Calculated properties

Crystal, Space group, Theory, Formation energy [eV atom⁻¹]
Sr₂SmNbO₆, P2₁/c, r2SCAN, -3.3
CaAg6Cd6, Immm, r2SCAN+rVV10, -0.1
MgScAlO4, P2/m, r2SCAN+rVV10, -3.4
Al₁₂Si, Im3̄, r2SCAN, 0.1
tarbuttite (Zn₂(PO₄)(OH)), -, r2SCAN+rVV10, -2.0
Mg₂₄Zn₇BeTe₃₂, P4̄3m, HSEsol, -0.9
PrSc₂₄In₇S₄₈, R3, r2SCANh, -1.9
Cu₂GeTe₂S, Imm2, r2SCAN+rVV10, -0.2
Fe₅Ir₃, Cmmm, r2SCAN, -0.2
Ga₂GeO₅, P1̄, r2SCAN, -2.0
HoMo6Se8, R-3, r2SCAN, -0.8
AlGeO₃, P3̄1m, r2SCAN+rVV10, -2.5